First-principles data

- HfZr3Pt4Pd8 in I4/mmm: r2SCAN+SOC (remark: doubtful: it includes the strain energy of another functional's geometry) enthalpy of formation -0.94 eV/atom
- monoclinic cobalt phosphosulfide in P2_1/c, monoclinic: HSE06 enthalpy of formation -0.61 eV/atom
- tetragonal Lu2Pt5Si2 in P4/mmm, tetragonal: HSE06 enthalpy of formation -1.25 eV/atom
- cubic LiTiPtGa in P-43m, cubic: TM enthalpy of formation -0.55 eV/atom
- tetragonal CoPd4Sn5 in P4/mmm, tetragonal: HSE06 (remark: doubtful: it includes the strain energy of another functional's geometry) enthalpy of formation -0.29 eV/atom
- cubic calcium hydride in Fm-3m, cubic: HSE06 enthalpy of formation -0.59 eV/atom; vs expt.: CaH2 (Pnma): formation enthalpy -192.5 kJ/mol (298 K)
- rhombohedral Hf2GaC in R3m, rhombohedral: HSE06 enthalpy of formation -0.83 eV/atom
- cubic KHgCl3 in Pm-3m, cubic: SCAN+rVV10 enthalpy of formation -1.31 eV/atom; vs expt.: KHgCl3 (phase not stated): formation enthalpy -1.391 eV/atom
- α-KrF2 in I4/mmm: r2SCAN (remark: doubtful: it includes the strain energy of another functional's geometry) enthalpy of formation -0.06 eV/atom; vs expt.: KrF2 (solid): formation enthalpy 20 kJ/mol (298 K)
- C14H14N4Se6 in P-1: r2SCAN+D3(BJ) enthalpy of formation 0.04 eV/atom
- trigonal CaGeSeO6 in P312, trigonal: RPA@r2SCAN enthalpy of formation -1.80 eV/atom
- orthorhombic Ta4AlGa in Cmmm, orthorhombic: r2SCAN enthalpy of formation -0.15 eV/atom